crystal	symmetry	system	theory	remark	result
VAu3S3Se	R3m, No. 160	-	HSE06 hybrid DFT	-	calculated E_gap 1.37 eV
Mn2YGeSi	I4mm, No. 107	-	rMS-RPBEl	-	formation energy per atom -0.58 eV atom⁻¹
bcc SeF6	-	-	PET-MAD-S 1.6+D3(BJ) (machine-learned potential)	-	volume 14.9 Å3/atom
Be2Cd3SSe4	R3m, No. 160	-	r²SCAN+rVV10+SOC	-	formation energy per atom -0.73 eV atom⁻¹
Pt3Ni3Ge2Si	P-62m	-	DFT-LDA	-	DOS within ~0.2 eV of EF 0.292 states/eV per atom
Rh4Ti2SiGe	Cmmm, No. 65	-	OFR2	-	formation energy per atom -0.84 eV atom⁻¹
TaCsO3	Pm-3m, No. 221	-	r²SCAN+D3(BJ)-ATM	doubtful	min. optical phonon freq. at Γ (imag. as negative) -267.9 cm-1
NbTaBaO6	Cm, No. 8	-0.75% uniaxial deformation along [001]	r2SCAN meta-GGA	-	min. optical phonon freq. at Γ (imag. as negative) 79.84 cm-1; ε∞ (isotropic average) 3.786; directionally averaged long-wavelength refractive index 1.946
Li6PO5Cl	F-43m, No. 216	-	r²SCAN+D4	-	formation energy per atom -2.40 eV atom⁻¹
Zr2S	P6_3/mmc, No. 194	-	DFT (PBEsol)	-	min. optical phonon freq. at Γ (imag. as negative) 77.82 cm-1
Hf6NiGe2	P-62m	-	r2SCAN meta-GGA	-	calculated E_gap 0.00 eV
Ti2Ba3O7	I4/mmm, No. 139	-	r2SCAN meta-GGA	-	volume 14.3 Å3/atom